Simulation summary

Cd2CoBr6 (P-31m, no. 162)
functional: r²SCAN+rVV10
volume: 27.4 Å³ per atom

La3SnC (Pm-3m, no. 221)
functional: r2SCAN
volume: 28.5 Å³ per atom